a-HfO2 (6.7 OH/nm²), reaction HfCl4 → HfCl3* + Cl* at a full inhibitor layer of butylamine (bound by BuNH2 + OH* → C4H10N* + H2O; 4.2 per nm²), less one molecule per cell,, 1.19 nm² cell
functional: rev-vdW-DF2//r2SCAN+rVV10
remark: not checked against measurements; one patch of a glass that a learned potential made
final-state energy with products adsorbed, relative to reactants at infinite separation: -1.53 eV

reaction TaH2(Cp)* → TaH2* + (Cp)* on Si-terminated TaSi2(10-12)
functional: r2SCAN+rVV10//rev-vdW-DF2
remark: this method puts whole depositions too far uphill; the surface itself rearranges
reaction energy at infinite separation of the adsorbed species: 2.05 eV

the reaction CH2CH(CH2)O* + O* → CH2CH(CH)O* + OH* on Rh(211)
functional: optB88-vdW//rev-vdW-DF2
remark: not checked against measurements
reaction energy at infinite separation of the adsorbed species: -0.44 eV

bare Mo(110), reaction toluidine → C7H8N* + H* (by N-H scission; toluidine = p-toluidine), 1.12 nm² cell
functional: RPBE//r2SCAN+rVV10
remark: not checked against measurements
E(adsorbed products) − E(separated reactants), with the surface annealed: -1.41 eV

reaction cyclo[CH(Si)CHCHCHCH]* → (Cp)* + Si* on Ni/Si-terminated NiSi(111)
functional: r2SCAN+rVV10//rev-vdW-DF2
remark: not checked against measurements
reaction energy at infinite separation of the adsorbed species: -0.70 eV

CH3N(C)CH2(ads) → CH3N(C)CH(ads) + H(ads) on the W(110) surface
functional: r2SCAN+rVV10//rev-vdW-DF2
remark: not checked against measurements
reaction energy at infinite separation of the adsorbed species: -0.63 eV

CH3N* → CH3* + N* on Si-terminated HfSi(210) (b < c < a)
functional: optB88-vdW//rev-vdW-DF2
remark: not checked against measurements
reaction energy at infinite separation of the adsorbed species: 0.27 eV

the reaction CH3C(C)CC(CH)CH3* → CH3C(C)CCCH3* + CH* on Ru(10-11)
functional: rev-vdW-DF2
remark: not checked against measurements
reaction energy at infinite separation of the adsorbed species: -0.81 eV

otherwise H-covered Si(001)-2×1 with rebonded SB steps, reaction GeH4(g) → GeH3* + H* (dissociative adsorption) at two neighbouring rebonded atoms at a step's foot (bare Si and bare Si), 4.73 nm² cell
functional: RPBE//r2SCAN+rVV10
remark: not checked against measurements; other bonds change too; the product isn't quite the equation's
E_rxn (product vs. separated reactants): -0.90 eV

β-Si3N4(0001) with 6.0 NH2 and 6.0 NH per nm², reaction N-H* + N-Si(SiCl3)Cl2* → (N)2Si(SiCl3)Cl* + HCl (later ligand exchange; following N-H* + Si2Cl6 → N-Si(SiCl3)Cl2* + HCl; the grafted Si is bonded to one NH of the surface; SiCl3 = trichlorosilyl), 1.50 nm² cell
functional: r2SCAN+rVV10
remark: not checked against measurements
reaction energy to the separated products at the best site found: 0.84 eV

reaction Al(CH3)3* + CuCl* → Al(CH3)3Cl* + Cu* on Cu(111)
functional: RPBE//rev-vdW-DF2
remark: this method puts whole depositions too far uphill
reaction energy at infinite separation of the adsorbed species: 0.04 eV

the reaction CH3CH(O)CH2N(CH2)CH2* → CH3CH(O)CH2NCH2* + CH2* on Ni-terminated δ-Ni2Si(100) (axes b < a < c)
functional: RPBE//rev-vdW-DF2
remark: not checked against measurements
reaction energy at infinite separation of the adsorbed species: 0.02 eV

a-Ta2O5 (4.7 OH/nm²), reaction Ru(EtCp)(NC4H4) → RuC11H13N(H)* (in which the surface's O-H bond parts, with what it took from the surface in brackets; Ru(EtCp)(NC4H4) = (ethylcyclopentadienyl)(pyrrolyl)ruthenium), 1.27 nm² cell
functional: r2SCAN+rVV10
remark: not checked against measurements; one patch of a glass that a learned potential made; the path is probably at a poor site; the slab has a lower form
final-state energy with products adsorbed, relative to reactants at infinite separation: -1.74 eV

the reaction CH3C(CH3)NH* → CH3C(CH3)N* + H* on Si-terminated Mo3Si(110)
functional: rev-vdW-DF2
remark: not checked against measurements
reaction energy at infinite separation of the adsorbed species: 0.02 eV

CH3NH(ads) → CH3N(ads) + H(ads) on the Ir(111) surface
functional: RPBE//rev-vdW-DF2
remark: not checked against measurements
reaction energy at infinite separation of the adsorbed species: -0.42 eV

reaction Al(Cp)* → Al* + (Cp)* on Al-terminated RuAl(100)
functional: r2SCAN+rVV10//rev-vdW-DF2
remark: this method puts whole depositions too far uphill
reaction energy at infinite separation of the adsorbed species: -0.15 eV

elementary step CH3CHC* → CH2CHC* + H* on the N-terminated (10-11) surface of ε-phase TaN
functional: rev-vdW-DF2
remark: not checked against measurements
reaction energy at infinite separation of the adsorbed species: -0.76 eV

the reaction Ir(CH2CHCH2)(CO)* → Ir(CH2CHCH2)* + CO* on Al/Ir-terminated IrAl(110)
functional: RPBE//rev-vdW-DF2
remark: this method puts whole depositions too far uphill
reaction energy at infinite separation of the adsorbed species: -0.13 eV

N(CH3)3 transfer from adsorbed AlH(N(CH3)3) to the Pt(111) surface (leaving adsorbed AlH)
functional: rev-vdW-DF2
remark: this method puts whole depositions too far uphill; a pose with a barely broken bond is lower
reaction energy at infinite separation of the adsorbed species: -0.17 eV

amorphous SiO2 with 4.1 OH per nm², reaction [C4H9O3P]H* + HfCp(NMe2)3 → [C4H9O3P]Hf(C5H5)(NMe2)2* + HNMe2 (HfCp(NMe2)3 = (cyclopentadienyl)tris(dimethylamido)hafnium) at a full inhibitor layer of butylphosphonic acid (bound by BuPO3H2 + OH* → PC4H10O3* + H2O; 3.4 per nm²), less one molecule per cell,, 1.45 nm² cell
functional: r2SCAN+rVV10
remark: not checked against measurements; one patch of a glass that a learned potential made; the slab has a lower form
final-state energy with products adsorbed, relative to reactants at infinite separation: -1.81 eV
energy of the separated products relative to the separated reactants: -1.21 eV

Mo(NH3)(CO)(ad) → Mo(NH2)(CO)(ad) + H(ad) on β-Mo2N(001) (Mo/N-terminated)
functional: rev-vdW-DF2
remark: this method puts whole depositions too far uphill
reaction energy at infinite separation of the adsorbed species: -0.82 eV

a-Al2O3 (7.2 OH/nm²), reaction [C2H3O2]* + MoF6 → F* + [C2H3O2]MoF5* at a full inhibitor layer of acetic acid (bound by AcOH + OH* → C2H3O2* + H2O; 5.4 per nm²), 1.11 nm² cell
functional: optB88-vdW//r2SCAN+rVV10
remark: not checked against measurements; one patch of a glass that a learned potential made; other bonds change too; the reference layer relaxed to a lower form; the slab has a lower form
final-state energy with products adsorbed, relative to reactants at infinite separation: 1.17 eV